| Compound | Symmetry | Case | Method | Remark | Result |
|---|---|---|---|---|---|
| amorphous InGaZnO_x (In/Ga/Zn molar ratio 1/1/4) | - | Zn atom (neighbours O at 1.87, 2.03 and 2.24 Å; H at 1.60 Å; nearest metal Ga at 2.69 Å; 1.6 Å from the defect) at interstitial H (charge -1; as H on metal; nearest metals Zn at 1.6 Å, Zn at 1.7 Å, Zn at 2.9 Å, Ga at 3.2 Å and In at 3.5 Å) | LAK ΔSCF on r2SCAN geometries | not checked against measurements; a learned potential made the glass; usually not the lowest form at this charge; includes a lasting rearrangement of the glass; without the cell's charged background, about 0.2 eV higher per unit of positive charge | core-level Zn 2p binding-energy shift (relative to its element's mean in the defect-free film) 0.34 eV |
| β-Si3N4 | P63/m | Mg on Si's site next to a vacancy of N, on the N site with 3 Si neighbours at a mean 1.73 Å, net spin 0 μB at charge +1 and 1 μB at charge 0 | HSE06 + one-dimensional multiphonon theory | one charge is never the lowest (negative U); from an extrapolated curve; other routes probably dominate; depends on where the coupling is taken; such values missed their lab check badly, and real capture can be far faster | direct multiphonon capture cross-section at 300 K (electron capture at charge +1) 5.2e-21 cm²; direct multiphonon capture cross-section at 150 K (electron capture at charge +1) 5.9e-22 cm²; direct multiphonon capture cross-section at 450 K (electron capture at charge +1) 3.8e-20 cm²; direct multiphonon capture coefficient at 300 K (electron capture at charge +1) 7.2e-14 cm³/s; activation energy of the capture cross-section near 300 K (electron capture at charge +1) 0.12 eV |
| amorphous TiO2 with 4.1 OH per nm² | - | reaction O-H* + HfCl4 → O-HfCl3* + HCl at a full inhibitor layer of pyridine (bound by pyridine + H* → C5H6N*; 1.4 per nm²), 1.46 nm² cell | HSE06-D3(BJ)//r2SCAN+rVV10 | not checked against measurements; includes a rearrangement of the surface; one patch of a glass that a learned potential made; the reference layer relaxed to a lower form | reaction energy (from the separated reactants to the separated products) -0.59 eV |
| the reaction AlH2(CH3)* → AlH2* + CH3* on Al/Ni-terminated NiAl(110) | - | - | harmonic transition-state theory on rev-vdW-DF2 | this method missed its lab check on barriers | log10 of the forward rate constant in s⁻¹ (200 °C) 3.8; log10 of the forward rate constant in s⁻¹ (300 °C) 5.3; log10 of the forward rate constant in s⁻¹ (400 °C) 6.3; log10 of the backward rate constant in s⁻¹ (300 °C, per site at unit coverages) 11.6; log10 of the reaction probability per collision from the gas (300 °C) 0.0 |
| zincblende gallium(III) phosphide | - | Zn$_{i}$ | DFT-r2SCAN | a lower state may be missing | unpaired electrons (charge +2) 0.0; unpaired electrons (charge +1) 1 |
| Si(111) bearing one Cl per top Si atom, following adsorption of 10.4 Cl per nm² | - | reaction Cl(g) → Cl(surface), 1.15 nm² cell | r2SCAN+rVV10 | this method missed its lab check on metals; a rebuilt layer, which a real surface needn't reach | mean reaction energy (from zero up to this coverage) -2.80 eV |
| C$_7$H$_5$NO$_4$ in an aqueous medium | - | singlet, protonated at carboxyl O ×2; ligand, in any protonation state: dipicolinate | ωB97M-V/SMD//B3LYP-D4 with no outer waters | - | HOMO energy -10.201 eV; LUMO energy (may be a diffuse state) -0.025 eV; continuum solvation energy -55.7 kJ/mol; dipole moment 5.07 D |
| cluster of 6 Rh atoms on Ru(0001) | - | unreacted with the surface | r2SCAN+rVV10 | this method missed its lab check; the program warned about an electronic state | energy of the heaped or upright form less the flat-lying form 1.71 eV |
| MoCo$_2$B$_4$ | Immm, #71 | r2SCAN structure, axes a < b < c | r2SCAN + spin-orbit coupling | - | mean Fermi velocity 4.63 ×10⁵ m/s |
| sinoite (disilicon dinitride oxide) | - | Li$_{i}$, in the growth that favours it most, with chemical potentials relative to the elements of -1.27 eV for Li | r2SCAN with HSE06 band edges | a lower state may be missing; not checked against measurements | formation energy with Fermi level at valence band top (charge +1) -2.80 eV; formation energy with Fermi level in mid gap 0.51 eV |
| AlCl3 adsorbed on bare MgO(100) | - | coverage 0.71 per nm², intact | rev-vdW-DF2//r2SCAN+rVV10 | not checked against measurements; counts from the monomer, though the vapour can be largely dimers | adsorption energy (negative if bound) -2.54 eV |
| elementary step Ti(NH$_2$)Br$_2$* → Ti(NH)Br$_2$* + H* at the N/Ti-terminated (100) surface of TiN | - | - | harmonic transition-state theory on RPBE//rev-vdW-DF2 | - | log10 of the forward rate constant in s⁻¹ (200 °C) 3.2; log10 of the forward rate constant in s⁻¹ (300 °C) 4.8; log10 of the forward rate constant in s⁻¹ (400 °C) 6.0; log10 of the backward rate constant in s⁻¹ (300 °C, per site at unit coverages) 6.2 |
| zinc-blende InAs | F-43m | Ti on In's site, charge +1, no free-carrier scattering | PBEsol (partly with r2SCAN force constants) + T-matrix and Boltzmann transport | the same calculation in r2SCAN missed its lab check on dopants that give free carriers; the defect's scattering is probably a little low; the host's gap nearly or wholly closes in this functional | threshold defect concentration (lowering the lattice thermal conductivity at 300 K by 10%) 1.2e+19 cm⁻³; threshold defect concentration (lowering the lattice thermal conductivity at 300 K by 50%) 1.9e+20 cm⁻³ |
| HF adsorbed on Si-terminated NbSi2(10-12) | - | - | RPBE//rev-vdW-DF2 | the same calculation in rev-vdW-DF2 missed its lab check | adsorption energy (negative if bound) -0.06 eV |
| bare W(110) surface | - | C atom (in C4H9S; bonded to 3 H and C) of reacted BuSH (split into C4H9S (on W) and H (on W)), coverage 0.88 per nm² | RPBE ΔSCF on r2SCAN+rVV10 geometries | its lab check passed, but had no case like this; other products may be lower | core-level C 1s binding energy (from the Fermi level, calibrated to one measured line) 284.83 eV |
| the gas-phase ion-pair formation e⁻ + Si(NMe2)3(OH) → Si(NMe2)3⁺ + OH⁻ + e⁻ | - | - | B2GP-PLYP-D3(BJ)//ωB97X-D3(BJ) | not checked against measurements | thermochemical threshold energy at 0 K 8.74 eV |
| normal Zr-O bond near the interface of a-ZrO$_2$ on a-SiO$_2$ | - | 2.1 Å into the amorphous ZrO2 from interface 1, total charge 0, reaction: Zr-O + H2 → Zr-H + H-O | HISS | one path at one site in one model; not checked against measurements | energy of the initial state relative to the neutral site alone and H2 in the gas 0.06 eV; energy of the transition state relative to the neutral site alone and H2 in the gas 2.31 eV; energy of the final state relative to the neutral site alone and H2 in the gas 1.94 eV |
| gaseous NbOCl⁻ | - | quartet, anion of: chlorooxoniobium | B2GP-PLYP-D3(BJ)//ωB97X-D3(BJ) | the doublet is spin-contaminated, so the true gap may differ much | electronic energy of the doublet relative to the quartet 0.27 eV |
| a single Ir adatom on Ir(111) with W in a quarter of its top layer | - | - | RPBE | not checked against measurements; the added element's arrangement is assumed | hopping diffusion barrier in the easiest direction 1.011 eV |
| hydroxylated α-Al$_2$O$_3$(0001) with 15.3 bridge-bonded OH per nm², after HCl adsorption of 4.4 per nm² | - | removal of one surface atom as AlCl3(g), 1.37 nm² cell | r2SCAN+rVV10 | not checked against measurements; an upper bound | removal energy (at the easiest site found, with any ligands taken from the surface) 3.68 eV |
| a free-standing (112) film of 8 cation layers cut from tetragonal (P42/nmc) Hf0.5Zr0.5O2 | - | indexed on a 3.6 × 3.6 × 5.2 Å cell, Hf and Zr in alternate planes, bare | r2SCAN+rVV10 | not checked against measurements; the film left that phase as it relaxed, and what it became depends on the search | effective coordination number in cation layer 1 (counted from the surface, mean of both faces) 5.3; effective coordination number in cation layer 2 (counted from the surface, mean of both faces) 6.6; effective coordination number in cation layer 3 (counted from the surface, mean of both faces) 6.9; effective coordination number in cation layer 4 (counted from the surface, mean of both faces) 6.8 |
| BaPd$_2$Sb$_2$ | P4/nmm, #129 | r2SCAN structure | LAK + Boltzmann transport with a constant relaxation time | the same calculation in r2SCAN missed its lab check on Hall coefficients for a constant mean free path; so anisotropic that a polycrystal's value can lie far from the mean | ordinary weak-field Hall coefficient at 295 K (negative if electron-like) (field along a) -0.199 ×10⁻¹⁰ m³/C; ordinary weak-field Hall coefficient at 295 K (negative if electron-like) (field along c) -1.60 ×10⁻¹⁰ m³/C; ordinary weak-field Hall coefficient at 295 K (negative if electron-like) (averaged over directions) -0.667 ×10⁻¹⁰ m³/C |
| H$_3$P$_2$O$_7$⁻(aq) | - | singlet, protonated at phosphoryl O ×3; ligand, in any protonation state: pyrophosphate | B3LYP-D4/C-PCM with no outer waters | - | highest harmonic wavenumber 3748 cm-1 |
| a-GaZnO (Ga:Zn = 1:2) | - | O atom (neighbours Ga at 1.83 Å (which has 4 O), Zn at 1.93 Å (4 O), Zn at 2.00 Å (4 O); 2.56 Å from the defect) at interstitial H (charge 0; as H on metal; nearest metals Zn at 1.9 Å, Zn at 1.9 Å, Zn at 2.8 Å, Ga at 2.9 Å and Ga at 3.4 Å) | LAK on r2SCAN geometries | a learned potential made the glass; the structure isn't a minimum in HSE06; this form is never the stable one in HSE06 | net s spin on the atom (in its PAW sphere) 0.001 electrons; net p spin on the atom (in its PAW sphere) 0.044 electrons |
| reaction Ni(CH2CHCH2)Cp(g) + 3 AlH3(N(CH3)3)(g) → NiAl3(s) + 3/2 CpH(g) + 3 N(CH3)3(g) + 4 H2(g) + 1/2 CH4(g) | - | - | rev-vdW-DF2 | this method missed its lab check, putting depositions too far uphill | electronic reaction energy -2.42 eV; reaction free energy with each gas at 1 bar (200 °C) -5.40 eV; reaction free energy with each gas at 1 bar (300 °C) -5.99 eV; reaction free energy with each gas at 1 bar (400 °C) -6.59 eV |
| monoclinic hafnium dioxide | P2$_1$/c, #14 | P$_{O}$, on the O site with 4 Hf neighbours at a mean 2.20 Å, net spin 0 μB at charge +3 and 1 μB at charge +2, in a metastable form at charge +2 | DD-r2SCAN | it has rearranged away from the named sites; one charge is never the lowest (negative U); the host also self-traps holes; such values missed their lab check | emission width at 0 K (hole capture at charge +2) 0.52 eV |
| dissociation of adsorbed SiHF into adsorbed SiF and adsorbed H on the Si-terminated (021) surface of C49-TiSi$_2$ (indexed with a < c < b) | - | - | rev-vdW-DF2 | this method missed its lab check | activation barrier from the adsorbed reactant 0.23 eV |
| gas-phase DEA reaction SnBr$_2$ + e⁻ → SnBr⁻ + Br | - | - | B2GP-PLYP-D3(BJ)//ωB97X-D3(BJ) | not checked against measurements | thermochemical threshold energy at 0 K 2.00 eV |
| amorphous In-Ga oxide (In:Ga = 2:1) | - | In atom (bonded to 6 O and 1 H; to 6 O without the defect; 2.30 Å from the defect) at an O vacancy holding two H (charge 0; as two H on metals; the missing O was bonded to 4 In; nearest metals In at 2.1 Å, In at 2.2 Å, In at 2.6 Å, In at 2.6 Å and In at 3.5 Å) | DFT-r2SCAN | not checked against measurements; a learned potential made the glass; with the core hole its sign may differ | initial-state In 1s binding-energy shift (relative to its element's mean in the defect-free film) 0.58 eV; initial-state In 1s binding-energy shift (relative to the same atom without the defect) 0.46 eV |
| Zn/Zr co-substituted wurtzite GaN with cation-site fractions of 25% Zn and 25% Zr | - | stress-free, one quasi-random Ga24Zn12Zr12N48 cell, uniform polarization reversal through the layered hexagonal structure | HSE06 on r2SCAN+rVV10 geometries | - | calculated band gap (at the transition state) 2.17 eV |
| Heusler MgNi$_2$In | - | averaged over orientations, single crystal with fully diffuse surfaces | r2SCAN + a Boltzmann size-effect model | not checked against measurements; its bulk resistivity comes from a calculation that missed its lab check | thin-film resistivity at 295 K (5 nm thick) 14.2 μΩ cm; thin-film resistivity at 295 K (10 nm thick) 10.6 μΩ cm; thin-film resistivity at 295 K (20 nm thick) 8.51 μΩ cm; thin-film resistivity at 295 K (50 nm thick) 7.19 μΩ cm |
| N_O near the a-HfO$_2$/a-InGaZn$_4$O$_7$ interface | - | 2.7 Å into the amorphous InGaZn4O7 from interface 1 | HISS | one site in one model; a metastable level in HSE06; the same calculation in HSE06 missed its lab check | transition level above valence band of amorphous InGaZn4O7 (+1/0) 1.81 eV |